Formula	Case	Method	Remark	Result
ZrCp(NMe2)3 adsorbed on bare Co(0001)	coverage 0.68 per nm², intact	r²SCAN+rVV10	-	shortest adsorbate–surface N–Co distance 2.12 Å; largest change in d(Zr–N) from the free to the adsorbed molecule 0.111 Å; largest change in d(Zr–C) from the free to the adsorbed molecule 0.081 Å; largest change in d(C–N) from the free to the adsorbed molecule 0.021 Å
SiCl₃N(C(CH₃)(NCH₃))(CH₃) fragment on Co–Si-terminated CoSi (100)	-	rev-vdW-DF2	a lower, chelated state may have been missed	shortest N-Co distance (adsorbate N, surface Co) 2.01 Å; shortest Cl-Co distance (adsorbate Cl, surface Co) 2.43 Å; maximum C–N bond distance in the adsorbate 1.49 Å; C–C bond distance in the adsorbate 1.50 Å; adsorbate N–Si bond length 1.73 Å; maximum Si–Cl bond distance in the adsorbate 2.08 Å